Calculated properties

Ga3Sb2HTe in Cmc21 was studied in r2SCAN+D4, where its ρ equals 5.12 g/cm3 and its decomposition energy (negative if stable) equals 53 meV atom⁻¹.
Within DFT (PBEsol), Al6ScNa in Fm-3m, no. 225 is found to have a cell volume per atom of 17.5 A^3/atom.
Ca2BN2Cl in R-3m, no. 166 was studied in r2SCAN meta-GGA, where its static dielectric constant κ equals 7.7.
IrSc6Te2 in P-62m, no. 189 was studied in DFT (PBEsol), where its calculated bandgap energy equals 0.00 eV.
CrInRb2Br6 in P-1, no. 2 was studied in HSE06 hybrid DFT, where its calculated bandgap energy equals 1.61 eV.
BeCdSi2As4 in Pc was studied in r2SCAN+rVV10 (remark: without LO-TO splitting), where its highest phonon wavenumber at q = 0 (without LO–TO splitting) equals 506 cm⁻¹.
Within r2SCAN+rVV10, AcBaTe2F3 in P4mm, no. 99 is found to have a transparency bandwidth above the lowest plasmon energy of 0.66 eV, a hyperbolic bandwidth of 2.70 eV, a CIELAB chroma C*_ab of 12, a CIELAB lightness of 85, a redness (a*) of -3 and a b* value of 11.
rhombohedral GeSe in R3m was studied in r2SCAN meta-GGA, where its electron density-of-states effective mass equals 0.87 m0, its m*_e along the lightest axis equals 0.15 m0, its electron effective mass in the heaviest direction equals 0.28 m0, its vertical energy gap from the conduction band edge to the next band up equals 0.57 eV, its density of states effective mass of holes m_dh equals 0.27 m0 and its hole effective mass in the lightest direction equals 0.08 m0.
Within r2SCAN, of the electrons alone, at long wavelengths, Cu3KS2 in C2/m, no. 12 is found to have a real part of the refractive index of 2.680 and a double refraction of 0.574.
Ir6Sc2C in Fm-3m, no. 225 was studied in r2SCAN+rVV10, where its net spin moment equals 0.00 Bohr magnetons per atom.
YKSi in P4/nmm, no. 129 was studied in HSE06 hybrid DFT, where its calculated direct gap E_g^dir equals 1.22 eV.
CuC4N3 in P1, no. 1 was studied in HSE06 hybrid DFT, where its calculated bandgap energy equals 3.66 eV.
2H-Ge0.5Si0.5 (temperature: 300) was studied in self-consistent phonons (a learned potential corrected by r2SCAN, on DFT's structure as the potential relaxed it when warm), where its static ω_min in the supercell (SCPH, r2SCAN-corrected ML potential, T = 300 K) equals 41 cm⁻¹, its static frequency of the softest cell-doubling mode at 300 K (SCPH, r2SCAN-corrected potential) equals 68 cm⁻¹, its lowest static optical phonon frequency at Γ (SCPH, r²SCAN-corrected potential, 300 K) equals 77 cm⁻¹, its vibrational anharmonicity σ at 300 K calculated by SCPH with an r2SCAN-corrected machine-learning force field equals 0.15, its volume at 300 K from SCPH with an r2SCAN-corrected machine-learned potential equals 21.44 A^3/atom and its vibrational free energy at 300 K from SCPH with an r2SCAN-corrected potential equals 12.1 meV atom⁻¹.
ScTaO3F2 in Pc was studied in at 0 K, r2SCAN, where its maximum r_ij^S equals 30.03 pm/V, its constant-strain EO figure of merit n³r in the most favorable direction equals 236.9 pm/V and its max. n³r^S/ε (ε parallel to the field) equals 12.13 pm/V.
TiBeO3 in Cmcm, no. 63 was studied in an optimally tuned hybrid, where its calculated bandgap energy equals 4.35 eV.
Within r2SCAN+rVV10, Li3GeSb3Te7 in R3, no. 146 is found to have a cell volume per atom of 28.2 A^3/atom.
KSiBO4 in F-43m, no. 216 (temperature: 300) was studied in PET-MAD, anharmonic (SCPH), static frequency at 300 K, on a structure that the potential relaxed and DFT didn't, where its static SCPH frequency of the lowest zone-center optical mode at 300 K using an MLIP equals -60 cm⁻¹.
Within r2SCAN meta-GGA, CaIr2P2 in P3221 is found to have an isotropic average of the lattice thermal conductivity tensor at 300 K without isotopic disorder (phonon Boltzmann equation, r2SCAN meta-GGA) of 4.93 W/m·K and a r2SCAN BTE 4ph share of heat-carrying phonon scattering at T = 300 K of 3 %.
Co2NiBe5 in P4/mmm was studied in DFT (PBEsol), where its ρ equals 5.53 g/cm3 and its Fermi-level density of states equals 0.39 per eV per atom.
Within r2SCAN meta-GGA, Zr3O in R-3c, no. 167 is found to have a calculated bandgap energy of 0.00 eV.
YSe in R3m, no. 160 was studied in r2SCAN meta-GGA, where its lowest principal value of ρ_e-ph at 300 K from the r2SCAN functional equals 50.01 μΩ-cm, its r2SCAN electrical resistivity anisotropy ratio (max/min) equals 1.98, its Ziman resistivity ρ_e-ph at T = 77 K (r²SCAN) equals 9.86 μΩ-cm, its r2SCAN phonon-limited TCR at 300 K equals 0.36 % per K, its Drude momentum relaxation time at T = 300 K calculated with r²SCAN equals 24.5 fs and its r2SCAN plasma frequency equals 1.83 eV.
NiTiSiH in P-6m2, no. 187 was studied in DFT (PBEsol), where its E_f equals -0.61 eV atom⁻¹.
HfMgH4 in P4/mmm, no. 123 was studied in rev-vdW-DF2, where its ρ equals 6.67 g/cm3, its decomposition energy (negative if stable) equals 39 meV atom⁻¹ and its Fermi-level density of states equals 0.18 per eV per atom.
Hg4Pt5 in I4/mmm, no. 139 was studied in r2SCAN meta-GGA, where its net spin moment equals 0.00 Bohr magnetons per atom.